Computed values

Zr2HfN3 (space group Immm) by GGA-PBEsol → density of states within about 0.2 eV of the Fermi level 0.316 states/eV per atom
GdNi2Si3 (space group P6/mmm) by GGA-PBEsol → density of states within about 0.2 eV of the Fermi level 0.459 states/eV per atom, spin polarisation near the Fermi level -18.54 %, largest spin moment on one atom 6.747 μB
Heusler Co2VSi by TPSS → density of states within about 0.2 eV of the Fermi level 0.711 states/eV per atom, mean Fermi velocity 2.243 10⁵ m/s, spin polarisation near the Fermi level 92.80 %, largest spin moment on one atom 1.088 μB
B2 ScCd (space group Pm-3m) by r²SCAN → density of states within about 0.2 eV of the Fermi level 0.872 states/eV per atom, mean Fermi velocity 3.918 10⁵ m/s
In2Cu (space group Fm-3m) by r²SCAN → density of states within about 0.2 eV of the Fermi level 0.317 states/eV per atom, mean Fermi velocity 13.25 10⁵ m/s
La3TiO6 (space group P-62m) by r²SCAN → density of states within about 0.2 eV of the Fermi level 0.396 states/eV per atom, spin polarisation near the Fermi level 80.45 %, largest spin moment on one atom 0.579 μB
HfZrTiTe6 (space group P3m1), (0001)-plane biaxial strain: -0.75% by optB88-vdW → density of states within about 0.2 eV of the Fermi level 0.347 states/eV per atom, energy relative to the unstrained cell 1.136 meV/atom, mean in-plane stress, positive in tension -0.696 GPa
Pt3In3Sn2 (space group Pmm2) by GGA-PBE → density of states within about 0.2 eV of the Fermi level 0.394 states/eV per atom